First-principles data

sapphire (aluminium oxide), Al self-interstitial, μ_tot(q = -1) = 0 μB, μ_tot(q = -2) = 1 μB, q = -1 in a metastable atomic configuration | hybrid DFT (HSE06) (remark: a lower electronic state was found; from an extrapolated curve; such values missed their lab check) | reorganisation energy λ for q = -2, starting at the q = -1 equilibrium geometry: 2.52 eV | Huang–Rhys factor S for relaxation in charge state -2 from the geometry of charge state -1: 45
In-Zn-O in the amorphous phase (In:Zn at. ratio 2:1), Zn atom (bonded to 4 O; to 5 O without the defect; 2.26 Å from the defect) at interstitial H (charge +1; as a hydroxyl; nearest metals Zn at 2.3 Å, In at 2.6 Å, In at 2.7 Å, In at 2.8 Å and In at 3.0 Å) | HSE06 on r2SCAN geometries (remark: such values missed their lab check; a learned potential made the glass) | zinc-67 quadrupolar coupling C_Q: 30.7 MHz
gaseous HfCl2(NMe2)2, name: dichlorobis(dimethylamido)hafnium | binary-encounter-Bethe (BEB) theory on G0W0 levels//ωB97X-D3(BJ) (remark: not checked against measurements) | total electron ionization cross section at 10 eV: 0.304 Å² | total electron ionization cross section at 12 eV: 1.15 Å² | total electron ionization cross section at 15 eV: 4.41 Å² | total electron ionization cross section at 20 eV: 10.8 Å² | total electron ionization cross section at 30 eV: 19.8 Å² | total electron ionization cross section at 50 eV: 26.9 Å²
w-aluminium nitride, Re-on-Al substitution, charge +3, spin 1/2, about Cs symmetry, nucleus: Al with 4 N at 1.86 to 2.01 Å, 3.23 Å from the atom with the most spin | r2SCAN on HSE06 geometries | ²⁷Al quadrupolar coupling constant: 10.6 MHz | Voronoi atomic spin population ρ: 0.013 electrons
TiN (titanium mononitride) (space group Fm-3m, cubic), Ir diffusion via vacancies, occupying the N lattice site, associated with a missing N atom | PBEsol on r2SCAN geometries (remark: not checked against measurements) | solute–vacancy binding energy (positive = attractive): 0.05 eV
monoclinic zirconium oxide, Sr-on-Zr substitution adjacent to a N-on-O substitution, charge +2, spin 1/2, on the O site with 3 Zr at a mean 2.09 Å, about C1 symmetry, nucleus: Zr with 7 O at 2.01 to 2.32 Å and 1 N at 2.63 Å, 2.63 Å from the atom with the most spin | PBEsol on HSE06 geometries (remark: the isotropic part lacks core polarization) | ⁹¹Zr dipolar hyperfine term T (A∥ = a_iso + 2T): -1.21 MHz
Al7BN8 (space group Cm, monoclinic), Pd-on-Al substitution, chemically ordered alloy, 4b site, 4 N neighbors, mean bond length 1.90 Å | DD-RSH-CAM | emission bandwidth at 300 K for electron capture by a center of charge 0: 0.62 eV
near-interface oxygen vacancy in the a-Al2O3/ZnO(11-20) stack, 0.5 Å from interface 1 on the ZnO side, at a site with 1 Al and 3 Zn nearest neighbours | DFT (r2SCAN) (remark: one site in one model; a metastable level in HSE06; the same calculation in HSE06 missed its lab check) | ε(+1/0) − E_VBM, ZnO: 0.94 eV
Pd_Ni in a-Ni55W45, mean across local environments, one per site | RPBE on r2SCAN geometries (remark: not checked against measurements; a learned potential made the glass; only 2 sites gave a value; sites were chosen for an easy hop of the host's atom) | dopant–vacancy pair binding energy, adjacent Ni vacancy, positive if attractive: 0.01 eV
bixbyite In2O3 (space group Ia-3), C on O's site next to Sn on In's site, charge 0, spin 1/2, on the In site with 6 O at a mean 2.18 Å, about C1 symmetry, nucleus: O with 4 In at 2.16 to 2.21 Å, 2.91 Å from the atom with the most spin | DD-PBE0 on HSE06 geometries | isotropic hyperfine interaction with the oxygen-17 nucleus: -21.6 MHz | electron–nuclear dipolar coupling constant T for ¹⁷O (A∥ = A_iso + 2T): -6.93 MHz | ¹⁷O quadrupolar coupling constant C_Q: 1.10 MHz | Voronoi atomic spin population ρ: 0.043 electrons
elementary step CHNC(CH3)NC* → CH3C(N)NC* + CH* on RuAl(110) with mixed Al/Ru termination | RPBE//rev-vdW-DF2 (remark: not checked against measurements) | surface reaction energy ΔE, each adsorbate in its own cell: -0.18 eV
gas-phase ligand exchange Al(CH3CH(CH3)O)(CH3)2 + SiCl(CH3)3 → Al(CH3CH(CH3)O)(CH3)Cl + Si(CH3)4 | transition-state theory with Eckart tunneling on PBE0-D3(BJ)//ωB97X-D3(BJ) (remark: not checked against measurements) | log₁₀[k_∞(100 °C)/(cm³ molec⁻¹ s⁻¹)]: -28.3 | log₁₀[k_∞(200 °C)/(cm³ molec⁻¹ s⁻¹)]: -25.8 | log₁₀[k_∞(300 °C)/(cm³ molec⁻¹ s⁻¹)]: -24.1 | log₁₀[k_∞(400 °C)/(cm³ molec⁻¹ s⁻¹)]: -23.0
aqueous oxidation of the Si-Si bond of SiH(NH2)2-SiH3 (a cluster model of silicon-rich nitride) by H2O2, 1 M etchant, 3 extra explicit solvent waters, competing path to the lowest found, oxidation in multiple steps | ωB97M-V/SMD//B3LYP-D4 (remark: this method missed its lab check) | Gibbs free energy of activation ΔG‡ at 25 °C for the greatest climb from the reactants or any previously reached minimum: 70.9 kJ mol⁻¹
stepped Ir(211) with an adsorbed layer of atomic H, H coverage of 15.1 atoms/nm² | RPBE on rescaled rev-vdW-DF2 geometries (remark: the same calculation in rev-vdW-DF2 missed its lab check on pure metals) | average adsorption energy per H atom with respect to ½ H2(g), negative for exothermic adsorption: -0.43 eV
a free-standing (100) film of 6 cation layers cut from body-centred tetragonal (P42/mnm) ZnO, indexed on a 5.5 × 5.5 × 3.3 Å cell, 2×1 cell, with 4 H2O taken up on each face per 36 Å² cell | r2SCAN on r2SCAN+rVV10 geometries (remark: not checked against measurements; some molecules are loosely bound and turn easily; sensitive to the arrangement of H) | magnitude of the vacuum-level step across the film: 0.00 eV
amorphous multicomponent oxide with In, Ga and Zn cations in a mole ratio of 1:2:1, Ga atom (bonded to 4 O; 3.43 Å from the defect) at interstitial H (charge -1; as H on metal; nearest metals Ga at 1.5 Å, Zn at 2.3 Å, Ga at 3.1 Å, Ga at 3.2 Å and Ga at 3.2 Å) | DFT (r2SCAN) (remark: not checked against measurements; a learned potential made the glass; usually not the lowest form at this charge; without the cell's charged background, about 0.2 eV higher per unit of positive charge; with the core hole its sign may differ) | initial-state Ga 1s core-level binding energy shift relative to the Ga average in the defect-free film: -0.03 eV | initial-state chemical shift of the Ga 1s XPS binding energy from the same atom's defect-free value: 0.17 eV
ligand-exchange pathway from AlF3 + SiCl(CH3)3 to AlClF2 + SiF(CH3)3 in the gas phase | transition-state theory with Eckart tunneling on PW6B95-D3(BJ)//ωB97X-D3(BJ) (remark: not checked against measurements; overstated, as the saddle lies below the reactants) | log₁₀[k_∞(100 °C)/(cm³ molec⁻¹ s⁻¹)]: -11.1 | log₁₀[k_∞(200 °C)/(cm³ molec⁻¹ s⁻¹)]: -11.8 | log₁₀[k_∞(300 °C)/(cm³ molec⁻¹ s⁻¹)]: -12.2 | log₁₀[k_∞(400 °C)/(cm³ molec⁻¹ s⁻¹)]: -12.5
C substituting for Si at the tetragonal WSi2(110)/N-terminated TiN(111) coincidence interface, areal solute density 1/0.71 nm⁻², commensurate 4:9 surface cells, θ = 0.2°, ε(TiN) = 1.2%, 0.4% | RPBE (remark: not checked against measurements; an idealized interface, with no sites tried inside the TiN) | segregation energy at the most stable site, relative to a substitutional site in bulk WSi2 (negative = favorable segregation): -2.79 eV
hydrogen-terminated silicon (111) surface (one H per topmost atom) after uptake of 5.2 HCl per square nanometer, recoil ejection of SiHCl2 from the surface, outward momentum normal to the surface imparted to the entire SiHCl2 moiety, attached via 1 Si–Si bond with its Si lying 2.82 Å beneath the topmost atom, 1.15 nm² simulation cell, 0 K | DFT (r2SCAN) (remark: this method missed its lab check on differences between elements' cohesive energies) | ΔE for removal of neutral SiHCl2 to infinity (all atoms frozen): 2.94 eV
In-Zn-O in the amorphous phase (In:Zn at. ratio 1:3), O atom (bonded to 1 In and 3 Zn; 3.52 Å from the defect) at interstitial H (charge -1; as a hydroxyl; nearest metals Zn at 2.5 Å, Zn at 2.6 Å, Zn at 2.7 Å, Zn at 2.7 Å and Zn at 2.8 Å) | DFT (r2SCAN) (remark: not checked against measurements; a learned potential made the glass; it may ionize in a larger cell; metals trap two of the electrons, and in HSE06 such forms are almost never as stable as charge +1; includes a lasting rearrangement of the glass; without the cell's charged background, about 0.2 eV higher per unit of positive charge; with the core hole its sign may differ) | initial-state O 1s core-level binding energy shift relative to the O average in the defect-free film: 0.04 eV | initial-state chemical shift of the O 1s XPS binding energy from the same atom's defect-free value: -0.12 eV
wurtzite-type GaN with magnesium substituted on 8.33% and silicon on 8.33% of the cation sites, (0001) film, +2% biaxial strain, one Ga40Mg4Si4N48 SQS | DFT (r2SCAN) (remark: not checked against measurements) | a-axis lattice constant: 3.240 Å | lattice constant c: 5.117 Å
monoclinic hafnium dioxide, N at an interstitial site adjacent to a Ti-on-Hf substitution, μ_tot(q = +3) = 0 μB, μ_tot(q = +2) = 1 μB, q = +2 in a metastable atomic configuration | HISS (remark: it has rearranged away from the named sites; such values missed their lab check) | reorganisation energy λ for q = +3, starting at the q = +2 equilibrium geometry: 1.15 eV | Huang–Rhys factor S for relaxation in charge state +3 from the geometry of charge state +2: 22 | ħΩ (charge +3, +3/+2 configuration coordinate): 47 meV | reorganisation energy λ for q = +2, starting at the q = +3 equilibrium geometry: 1.19 eV | Huang–Rhys factor S for relaxation in charge state +2 from the geometry of charge state +3: 24 | ħΩ (charge +2, +3/+2 configuration coordinate): 45 meV
Ga-Zn-O in the amorphous phase (Ga:Zn at. ratio 5:1), O atom (neighbours Zn at 1.89 Å (which has 3 O), Ga at 1.91 Å (5 O), Ga at 1.94 Å (6 O)), defect-free, melt-quenched sample 6, broadened by 1 eV, energy scale aligned to the experimental peak of ZnO | r2SCAN with half a core hole (remark: not checked against measurements; a learned potential made the glass) | X-ray absorption cross-section σ at O K-edge peak 1 of 3: 0.91 Mb | absolute height of the 2nd of 3 peaks in the oxygen K-edge absorption spectrum: 0.86 Mb | O K-edge NEXAFS cross section at the 3rd of 3 maxima: 1.09 Mb
bare rutile GeO2(110), ordered monolayer of the alcohol C8H18O (R-OH → RO* + H*, R = octyl, H* on a surface anion), 2-molecule cell, 3.74 molecules/nm² | rev-vdW-DF2 (remark: not checked against measurements; sensitive to the slab's thickness; protons moved, so the layer isn't quite the equation's product) | reaction energy per molecule relative to the uncoated surface and gas-phase molecules (negative = favorable): -2.03 eV | reaction energy per unit area relative to the uncoated surface and gas-phase molecules (negative = favorable): -7.6 eV/nm²